Simulation summary

gas-phase reaction SnH3(OH) → SnH2(OH) + H; ωB97M-V//PBE0-D3(BJ); ΔH_diss(298 K) of the bond 309.6 kJ/mol; ΔrG (298 K, 1 bar) 275 kJ/mol; ΔrG (500 K, 1 bar) 250 kJ/mol; ΔrG (700 K, 1 bar) 225 kJ/mol
gas-phase reaction TeMe(vinyl) → TeMe + vinyl; ωB97M-V//PBE0-D3(BJ) in PySCF (remark: not checked against measurements; spin-orbit coupling is treated only roughly); ΔH_diss(298 K) of the bond 253.5 kJ/mol
gas-phase reaction BMe2Br → BMe2 + Br; ωB97M-V//PBE0-D3(BJ) (remark: not checked against measurements); ΔH_diss(298 K) of the bond 441.0 kJ/mol; ΔrG (298 K, 1 bar) 401 kJ/mol; ΔrG (500 K, 1 bar) 373 kJ/mol; ΔrG (700 K, 1 bar) 345 kJ/mol
gas-phase reaction In(C5Me5) → In + C5Me5; CCSD(T)//PBE0-D3(BJ) (remark: not checked against measurements; spin-orbit coupling is treated only roughly); ΔH_diss(298 K) of the bond 284.2 kJ/mol
gas-phase reaction TiCp2I2 → TiCp2I + I; r2SCAN-D4//PBE0-D3(BJ); ΔH_diss(298 K) of the bond 183.5 kJ/mol
gas-phase reaction AuCl(C2H4) → AuCl + C2H4; r2SCAN-D4//PBE0-D3(BJ) (remark: this method missed its lab check); ΔH_diss(298 K) of the bond 219.9 kJ/mol
gas-phase reaction Sb(NH2)3 → Sb(NH2)2 + NH2; CCSD(T)//PBE0-D3(BJ) (remark: not checked against measurements); ΔH_diss(298 K) of the bond 287.8 kJ/mol
gas-phase reaction GaH3(NCMe) → GaH3 + MeCN, NCMe: acetonitrile; r2SCAN-D4//PBE0-D3(BJ) (remark: this method missed its lab check); ΔH_diss(298 K) of the bond 63.2 kJ/mol